Calculated properties

O at the Σ3 (111)[1-10] symmetric tilt grain boundary in bcc W, substituting on the most compressed W site, one solute atom per 0.70 nm² by r2SCAN (remark: this method missed its lab check; the solute relaxes over 1 Å off that site) → E_seg relative to an interstitial site in bulk W (negative if bound) -2.35 eV